First-principles data

1. Mn2Al3Si3O14H3 (space group P21/m): vdW-DF2 heat of formation -2.52 eV per atom
2. monoclinic Ti2La2O7: BLYP heat of formation -3.47 eV per atom